Q: What does r²SCAN+SOC give for Pt substituting for Au in LaAuCu4 [F-43m] (1 in 4) (remark: doubtful: it includes the strain energy of another functional's geometry)?
A: The substitution energy is -0.14 eV.

Task: estimate the DFT-r2SCAN result for Cu substituting for Pb in LiPbBr3 [P21/m] (1 in 6).
Answer: substitution energy 2.34 eV

Task: estimate the rVV10 result for nitrogen incorporated on the sulfur sublattice (site 5 of 6) in W$_2$MoS$_6$ [P1, #1] (1 out of 24).
Answer: substitution energy 1.74 eV

Task: estimate the DFT-r2SCAN result for arsenic incorporated on the aluminum sublattice in AlB$_2$ [P6/mmm, #191] (1 out of 18) (remark: doubtful).
Answer: substitution energy 3.64 eV

Q: What does DFT-r2SCAN give for bismuth incorporated on the antimony sublattice in ordered Ga$_{0.25}$Al$_{0.75}$Sb [I$\bar{4}$2m, #121] (1 out of 20)?
A: The substitution energy is 0.54 eV.

Task: estimate the PET-OMat-S (machine-learned potential) result for Pb substituting for Pd in L12 FePd3 [Pm-3m] (1 in 24).
Answer: substitution energy 0.40 eV

Task: estimate the DFT-r2SCAN result for lead incorporated on the silver sublattice in AgInSn$_2$ [P4/mmm, #123] (1 out of 9).
Answer: substitution energy 0.26 eV

Task: estimate the DFT-HSE06 result for iridium incorporated on the copper sublattice (site 2 of 2) in famatinite-type Cu$_3$AsSe$_4$ (1 out of 12).
Answer: substitution energy 2.06 eV

Q: What does PET-OMat-S (machine-learned potential) give for gold incorporated on the copper sublattice in Ni$_3$CuAl$_6$ [P3m1, #156] (1 out of 4)?
A: The substitution energy is -0.15 eV.

Task: estimate the DFT-HSE06 result for Co substituting for Pd in ScPdAg [I4mm] (1 in 9).
Answer: substitution energy 1.15 eV

Q: What does DFT-HSE06 give for tin incorporated on the arsenic sublattice in ordered GaP$_{0.5}$As$_{0.25}$Sb$_{0.25}$ [Pm, #6] (1 out of 4) (remark: doubtful)?
A: The substitution energy is 1.84 eV.

Task: estimate the DFT-HSE06 result for vanadium incorporated on the molybdenum sublattice (site 3 of 5) in ordered W$_{0.375}$Mo$_{0.625}$ [Pmm2, #25] (1 out of 20).
Answer: substitution energy -0.58 eV

Task: estimate the r²SCAN+SOC result for Re substituting for Pd (site 1 of 2) in D022 TaPd3 [I4/mmm] (1 in 27).
Answer: substitution energy 1.57 eV

Task: estimate the r²SCAN+SOC result for tin incorporated on the phosphorus sublattice (next to 1 Al and 3 Ga) in ordered Ga$_{3.5}$Al$_{0.5}$N$_3$P [P3m1, #156] (1 out of 8) (remark: doubtful: it includes the strain energy of another functional's geometry).
Answer: substitution energy 2.81 eV

Task: estimate the DFT-HSE06 result for C substituting for Al in RuAl2 [Fddd] (1 in 32).
Answer: substitution energy 5.00 eV

Q: What does r²SCAN+D3(BJ)-ATM give for Pt substituting for Au (site 2 of 2) in Au [C2/m] (1 in 27) (remark: doubtful: it includes the strain energy of another functional's geometry)?
A: The substitution energy is 0.09 eV.

Task: estimate the OFR2 result for nickel incorporated on the platinum sublattice in CaLaPt$_4$ [F$\bar{4}$3m, #216] (1 out of 16) (remark: doubtful: it includes the strain energy of another functional's geometry).
Answer: substitution energy 0.91 eV

Q: What does DFT-HSE06 give for iron incorporated on the cobalt sublattice in NbCoAl$_5$ [P4/mmm, #123] (1 out of 4)?
A: The substitution energy is 1.16 eV.

Task: estimate the PET-OMat-S (machine-learned potential) result for potassium incorporated on the strontium sublattice in SrZn$_5$ [P6/mmm, #191] (1 out of 6).
Answer: substitution energy 1.39 eV

Task: estimate the optB86b-vdW result for Al substituting for Zn (3-fold site) in MgZn2WO6 [R3] (1 in 8) (remark: doubtful: it includes the strain energy of another functional's geometry).
Answer: substitution energy -2.83 eV

Task: estimate the r²SCAN+SOC result for lead incorporated on the silver sublattice in PtAgCu$_5$Al [R3m, #160] (1 out of 4) (remark: doubtful: it includes the strain energy of another functional's geometry).
Answer: substitution energy 0.70 eV

Q: What does WC give for phosphorus incorporated on the carbon sublattice in Sc$_3$InC [R$\bar{3}$m, #166] (1 out of 7) (remark: doubtful: it includes the strain energy of another functional's geometry)?
A: The substitution energy is -0.40 eV.

Task: estimate the r²SCAN+D3(BJ)-ATM result for Cd substituting for Zn in Mg2HgZnTe4 [P-4m2] (1 in 4).
Answer: substitution energy -0.11 eV

Task: estimate the DFT (LDA) result for Cd substituting for Zn (site 1 of 6) in AgZn3InS5 [P1] (1 in 12) (remark: doubtful: it includes the strain energy of another functional's geometry).
Answer: substitution energy 0.38 eV

Q: What does DFT-PBEsol give for bismuth incorporated on the platinum sublattice in 1T-PtTe$_2$ (1 out of 9) (remark: doubtful: it relaxed to a cell whose proportions differ from the given one's by over 8%)?
A: The substitution energy is 1.76 eV.

Q: What does DFT-HSE06 give for indium incorporated on the magnesium sublattice in BaMgPdZn [R3m, #160] (1 out of 8) (remark: doubtful: it includes the strain energy of another functional's geometry)?
A: The substitution energy is -0.30 eV.

Q: What does DFT-r2SCAN give for In substituting for Pb (site 1 of 2) in Pb3S2Te [C2/c] (1 in 18) (remark: doubtful)?
A: The substitution energy is 0.42 eV.

Q: What does BEEF-vdW give for Pt substituting for Ni (4-fold site) in Ni5B3 [Fmmm] (1 in 20) (remark: doubtful: it includes the strain energy of another functional's geometry)?
A: The substitution energy is 1.16 eV.

Task: estimate the DFT-PBEsol result for silicon incorporated on the germanium sublattice in La$_2$Ni$_2$GeAs [P$\bar{6}$m2, #187] (1 out of 4).
Answer: substitution energy 0.00 eV

Task: estimate the SevenNet-0 (machine-learned potential) result for P substituting for Se (next to 2 Pb and 3 Sn) in PbSnSSe [Cm] (1 in 6) (remark: doubtful: it includes the strain energy of another functional's geometry).
Answer: substitution energy 1.04 eV

Q: What does DFT-r2SCAN give for lead incorporated on the gallium sublattice in La$_5$Ru$_2$Ga [Fmmm, #69] (1 out of 4) (remark: doubtful: the cells may differ in a second way, such as a distortion that only some of them made, so their differences needn't come from the stated change)?
A: The substitution energy is -0.67 eV.

Q: What does SevenNet-l3i5 (machine-learned potential) give for bismuth incorporated on the antimony sublattice in AuSb [Pnma, #62] (1 out of 16)?
A: The substitution energy is -0.02 eV.